First-principles data

We ran r²SCAN shifted to the HSE06 gap on monoclinic K3La2NdO6 in C2/m and found that its RI (λ = 589 nm, ⊥ ab plane) is 1.80, its index of refraction along a at a wavelength of 589 nm is 1.90 and its refractive index at 589 nm for light polarized along b is 1.90.